Simulation summary

With PBEsol, we obtain for TaNbO5 (space group Pmm2) (+1.8% [010]/[100] shear strain) a calculated smallest direct gap of 2.590 eV.
Calculations on ordered Sc0.5Ga0.5N (space group R-3m) with PBE yield a calculated smallest direct gap of 2.630 eV.